Computed values

Compound; Space group; System; Functional; Magnetic moment [μB/atom]
HfFe4Zr; F-43m; -; HSE; 1.33
hexagonal CsVCl3; P63/mmc; -; r²SCAN; 0.60
Ta2MnFeIr2Al2; P-4m2, no. 115; -; LDA; 0.12
KFeO6Cl; P312, no. 149; pressure: 5 GPa; SCAN+rVV10; 0.22
Co2Ag; I4/mcm, no. 140; cell parameters taken from Co2Cu; HSE; 1.25
BaVP2; P4/nmm, no. 129; -; r²SCAN; 0.25
CoPt2Ni8; C2/m, no. 12; (010) biaxial strain, ε = -1%; HSE; 0.87
MnN; I4/mmm; +2% biaxial strain in the (100) plane, other dimensions held; HSE; 0.00
VTi3S4Te4; P3m1, no. 156; -; GGA-PBEsol; 0.07
FePd4In5; P4/mmm, no. 123; -; BEEF-vdW; 0.23
IrRhNiAg; Cmm2, no. 35; -; HSE; 0.60
TaW6Co; P4/mmm, no. 123; cell parameters taken from TaW6Mo; r2SCAN+rVV10; 0.27